[LAK on r2SCAN geometries] a-InGaZnO (In:Ga:Zn = 4:2:3), Ga atom (neighbours O at 1.80, 1.83 and 1.93 Å; nearest metal Zn at 2.78 Å; 1.67 Å from the defect) with the most spin in its sphere at an O vacancy (charge +1; the missing O was bonded to 1 In, 1 Ga and 2 Zn; nearest metals Ga at 1.7 Å, Zn at 2.1 Å, Zn at 2.2 Å, In at 2.4 Å and Zn at 3.5 Å) (remark: a learned potential made the glass; this form is never the stable one in HSE06): net s spin on the atom (in its PAW sphere) = 0.094 electrons, net p spin on the atom (in its PAW sphere) = 0.105 electrons, net d spin on the atom (in its PAW sphere) = 0.007 electrons
[DFT-LDA] O-deficient, La-doped monoclinic Hf0.5Zr0.5O2 (P21/c), 6.25% of cation sites holding La and 1.56% of O sites empty for charge neutrality, stress-free, one quasi-random Hf15Zr15La2O63 cell (remark: not checked against measurements): computed band gap (counting any defect levels) = 3.46 eV
[HISS] an O vacancy holding two H in amorphous InGaZnO4 of low density (4.75 g/cm³), mean over sites (remark: a learned potential made the glass; not checked against measurements): transition level below conduction band (+2/0) = 0.15 eV, transition level below conduction band (+2/0, after any downhill hop at each charge) = 0.14 eV
[r2SCAN+rVV10] a-HfO2 surface, no adsorbates, ligand transfer O* + TiF4 → O-TiF3* + F*, which hands F to a top Hf atom (originally bonded to 5 O), 1.19 nm² cell (remark: not checked against measurements; a ligand has nearly transferred in the adsorbed state; one patch of a glass that a learned potential made): adsorption energy before reaction (negative if bound) = -3.30 eV
[transition-state theory on HSE06-D3(BJ)//r2SCAN+rVV10] amorphous Al2O3 with 7.2 OH per nm², MoOCl4 adsorbed on a full inhibitor layer of ethanol (bound by EtOH + OH* → C2H5O* + H2O; 5.4 per nm²), 1.11 nm² cell (remark: not checked against measurements; one patch of a glass that a learned potential made; the slab has a lower form; with estimated vibrations): log10 of the rate constant of molecular desorption in s⁻¹ (250 °C) = 12.9
[LDA on r2SCAN+rVV10 geometries] substitutional yttrium at the Hf site in the 180° polarization domain wall lying on (100) in Pca2_1 HfO2, with the tetragonal pattern reversed and the polar layers in register, charge -1, defect at (0, 0, 0) of the non-polar parent's cell, one defect per 51 Å² of wall, wall moving with oxygen crossing the cation plane (remark: not checked against measurements; uncorrected for its images' field, which can attract the wall): barrier for the wall to step through the defect (easier direction) = 0.047 eV, barrier for the wall to step through the defect (harder direction) = 0.203 eV, highest overall climb for the wall to pass the defect (easier direction) = 0.283 eV, highest overall climb for the wall to pass the defect (harder direction) = 0.301 eV
[rev-vdW-DF2] COH on the (321) surface of molybdenum: shortest bond from adsorbate C to surface Mo = 2.11 Å, shortest bond from adsorbate O to surface Mo = 2.32 Å, C-O bond length within the adsorbate = 1.45 Å, O-H bond length within the adsorbate = 0.98 Å
[r2SCAN meta-GGA] GaSb (gallium antimonide) (No. 216), Shockley partial of 90° character, Burgers vector 1/6⟨112⟩, line along ⟨110⟩, glide plane (111), core structure: glide set, with the double-period reconstruction, dipole array with cores 21 Å apart (remark: not checked against measurements): smallest bond angle (at the Sb core) = 95 degrees, largest bond angle (at the Sb core) = 134 degrees, lowest change in an atom's Voronoi volume from the bulk (at the Sb core) = -5.3 %, highest change in an atom's Voronoi volume from the bulk (at the Sb core) = 8.5 %